hydroxylated monoclinic HfO2(-111), with 2.3 terminal OH and 2.3 bridging OH per nm², reaction O-H* + Hf(NMe2)4 → O-Hf(NMe2)3* + HNMe2 (Hf(NMe2)4 = tetrakis(dimethylamido)hafnium) at a full inhibitor layer of (dimethylamino)trimethylsilane (bound by SiMe3(NMe2) + H* → SiC3H9* + C2H7N; 3.1 per nm²), less one molecule per cell,, 1.31 nm² cell; rev-vdW-DF2//r2SCAN+rVV10 (remark: not checked against measurements; a surface atom is drawn up, over an unknown barrier; other bonds change too; the reference layer relaxed to a lower form); overall energy change of reaction from isolated reactants to isolated products: -0.87 eV
a-MoO3 with 4.1 OH/nm² (Mo native oxide model), reaction O-H* + Ru(EtCp)2 → O-Ru(EtCp)* + EtCpH (Ru(EtCp)2 = bis(ethylcyclopentadienyl)ruthenium) at a full inhibitor layer of pyridine (bound by pyridine → C5H4N* + H*; 2.0 per nm²), 1.46 nm² of surface per supercell; HSE06-D3(BJ)//r2SCAN+rVV10 (remark: not checked against measurements; a structure isn't fully relaxed; one patch of a glass that a learned potential made); reaction energy with the products still adsorbed, referenced to the separated reactants: 1.03 eV; overall energy change of reaction from isolated reactants to isolated products: 1.65 eV
clean Ru(0001), reaction C8H17S* → C8H17* + S* at a full inhibitor layer of 1-octanethiol (bound by OctSH → C8H17S* + ½ H2; 5.7 per nm²), 1.57 nm² of surface per supercell; rev-vdW-DF2//r2SCAN+rVV10 (remark: r2SCAN+rVV10 missed its lab check on layers' densities and losses; the products may lie far above their lowest places); reaction energy with products adsorbed: 0.42 eV
α-cristobalite SiO2(101) with 4.9 NH2 per nm², reaction N-H* + RuCp2 → N-Ru(C5H5)* + CpH (RuCp2 = bis(cyclopentadienyl)ruthenium), 1.63 nm² cell; HSE06-D3(BJ)//r2SCAN+rVV10 (remark: not checked against measurements; the slab has a lower form; the surface is metastable, as it has a lower form); reaction energy with the products still adsorbed, referenced to the separated reactants: 1.19 eV; overall energy change of reaction from isolated reactants to isolated products: 2.27 eV; desorption energy of the gaseous by-product: 1.08 eV
clean (100)-oriented TiN surface, reaction SiMe2(nOct)(NMe2) → C12H28NSi* + H* (by C-H scission, with the H going to the surface's N; SiMe2(nOct)(NMe2) = (dimethylamino)dimethyl(octyl)silane), 1.78 nm² of surface per supercell; RPBE//r2SCAN+rVV10 (remark: not checked against measurements); reaction energy with the products still adsorbed, referenced to the separated reactants: 2.50 eV
bare Cu(111), reaction CCTBA → Co2(CO)5(C6H10)* + CO* (CCTBA = dicobalt hexacarbonyl tert-butylacetylene) at a full inhibitor layer of aniline (bound by aniline → C6H6N* + ½ H2; 5.4 per nm²), less one molecule per cell,, 1.48 nm² cell; optB88-vdW//r2SCAN+rVV10 (remark: not checked against measurements; a product has no bond to the surface, and might desorb; a surface atom is drawn up, over an unknown barrier); reaction energy with the products still adsorbed, referenced to the separated reactants: 0.85 eV